DFT results

Formula; System; Theory; Remark; Result
amorphous Ta2O5 with 4.7 OH per nm², carrying the product of O-H* + Mo(C6H6)2 → O-Mo(C6H6)(C6H6·H)*; reaction Mo(C6H6)(C6H6·H)* + H2 → Mo(C6H6·H)(H2)* + C6H6 (with the co-reactant's H-H bond parted), 1.27 nm² cell; rev-vdW-DF2//r²SCAN+rVV10; "not checked against measurements; a lower path may exist; from a constrained structure, not a true saddle; one patch of a glass that a learned potential made; the slab has a lower form"; "E_a from the adsorbed state 1.11 eV; transition-state level, with the zero of energy at the separated reactants 1.04 eV"
clean Pt(111); reaction Ru(acac)2(CO)2 → Ru(acac)(CO)2* + acac* (Ru(acac)2(CO)2 = bis(acetylacetonato)dicarbonylruthenium), cell footprint 1.67 nm²; RPBE//r²SCAN+rVV10; "r2SCAN+rVV10 missed its lab check on barriers; a higher saddle may lie on the way; its electronic state is in doubt; the adsorbed molecule has a nearly broken bond; the saddle may be that of another motion"; E_a from the adsorbed state 0.91 eV
Si(100)-(2×1), with one OH and one H on each dimer, and every OH on the same side of the row; reaction Si-H* + MoCl5 → Si-Cl* + MoHCl4, 1.18 nm² cell; rev-vdW-DF2//r²SCAN+rVV10; "r2SCAN+rVV10 missed its lab check on barriers; a lower path may exist; a lower, reacted state exists; includes a surface proton's move"; E_a from the adsorbed state 1.29 eV
amorphous WO3 with 4.1 OH per nm² (a model of tungsten's native oxide), carrying the product of O-H* + Ru(acac)3 → O-Ru(acac)2* + Hacac; reaction Ru(acac)2* + H2 → RuH(acac)* + Hacac, 1.46 nm² cell; optB88-vdW//r²SCAN+rVV10; "not checked against measurements; an approximate top, which may be no true saddle; an unconfirmed saddle; one patch of a glass that a learned potential made; the precursor's own reaction is doubtful"; "E_a from the adsorbed state 1.46 eV; transition-state level, with the zero of energy at the separated reactants 1.34 eV"
clean Ru(0001); "reaction RuO4 → RuO4* (between the inhibitors) at a full inhibitor layer of 1-hexyne (bound by BuCCH → C6H9* + ½ H2; 6.3 per nm²), less one molecule per cell,, cell footprint 1.57 nm²"; r²SCAN+rVV10; "not checked against measurements; the adsorbed precursor is ionized, so this holds only at about one per cell; the top may be a constrained point on the way into the layer"; E_a from the adsorbed state 0.18 eV
native cobalt oxide, modelled as wurtzite CoO(0001) with 5.7 bridging OH/nm²; "reaction C4H9O3P* + H* + H2O → BuPO3H2 + OH* at a full inhibitor layer of butylphosphonic acid (bound by BuPO3H2 → PC4H10O3* + H*; 2.8 per nm²), cell footprint 1.40 nm²"; r²SCAN+rVV10; "this method missed its lab check on layers' densities and losses; a higher saddle may lie on the way; an unconfirmed saddle; includes a rearrangement of the surface"; E_a from the adsorbed state 1.17 eV
amorphous SiO2 with 4.1 OH per nm²; "reaction C6H15Si* + H2O → C6H16OSi + H* at a full inhibitor layer of butyl(dimethylamino)dimethylsilane (bound by SiMe2(nBu)(NMe2) + H* → SiC6H15* + C2H7N; 2.1 per nm²), 1.45 nm² cell"; optB88-vdW//r²SCAN+rVV10; "r2SCAN+rVV10 missed its lab check on layers' densities and losses; a higher saddle may lie on the way; one patch of a glass that a learned potential made; the slab has a lower form"; "E_a from the adsorbed state 1.35 eV; transition-state level, with the zero of energy at the separated reactants 0.86 eV"
amorphous MoO3 with 4.1 OH per nm² (a model of molybdenum's native oxide), carrying the product of Mo(MeCp)(CO)2(NO) → Mo(MeCp)(CO)(NO)* + CO; reaction Mo(MeCp)(CO)(NO)* + H2 → MoH(MeCp)(CO)(NO)* + H* (with that H on an atom that held the fragment, with further changes of bonds), cell footprint 1.46 nm²; r²SCAN+rVV10; "not checked against measurements; a spin crossing wasn't calculated; one patch of a glass that a learned potential made; the precursor's own reaction is doubtful"; "E_a from the adsorbed state 1.09 eV; transition-state level, with the zero of energy at the separated reactants 0.99 eV"